crystal & case & functional & remark & result \\
\hline
hydroxylated anatase TiO2(001), with 4.7 terminal OH per nm² & O atom (in C2H5O; bonded to C, and to Ti of the surface; accepting an H bond from O) of the adsorbed product of the step OH* + EtOH → OEt* + H2O, coverage 0.78 per nm² & r²SCAN ΔSCF on r²SCAN+rVV10 geometries & the real surface's full reconstruction is left out; the product may have lower forms & binding energy Eb of the oxygen 1s level with respect to the vacuum level of the surface without adsorbates (calibrated to one measured line) 536.80 eV; ΔEB(O 1s) relative to the substrate line 1.14 eV; initial-state O 1s chemical shift referenced to the substrate signal 0.29 eV; screening component of the substrate-referenced oxygen 1s binding-energy shift 0.85 eV \\
bare (110)-oriented tungsten surface & O atom (bonded to H and S) of intact adsorbed MeSO3H, at a coverage of 0.88/nm² & RPBE ΔSCF on r²SCAN+rVV10 geometries & its lab check passed, but had no case like this; at best metastable, as a reacted form is lower & binding energy of the O 1s photoemission line (zero at the Fermi level, calibrated using one measured line) 533.13 eV \\
bare amorphous Al2O3 & surface O atom (bonded to H and 2 Al; donating an H bond to O; 1.3 Å below the adsorbate-free surface's top heavy atom) beside reacted acetylacetone (enol) (split into C5H7O2 (on Al) and H (on O)), coverage 0.90 per nm² & PBEsol ΔSCF on r²SCAN+rVV10 geometries & one small patch, and a learned potential made the glass; other products may be lower & binding energy Eb of the oxygen 1s level with respect to the vacuum level of the surface without adsorbates (calibrated to one measured line) 538.61 eV; ΔEB(O 1s) relative to the substrate line 1.72 eV \\
clean monoclinic HfO2(-111) slab & surface O atom (bonded to H and 2 Hf; 0.1 Å above the adsorbate-free surface's top heavy atom) beside reacted benzotriazole (split into C6H4N3 (on Hf) and H (on O)), at a coverage of 0.76/nm² & HSE06 ΔSCF on r²SCAN+rVV10 geometries & its lab check passed, but had no case like this; other products may be lower & binding energy Eb of the oxygen 1s level with respect to the vacuum level of the surface without adsorbates (calibrated to one measured line) 536.98 eV; ΔEB(O 1s) relative to the substrate line 1.49 eV \\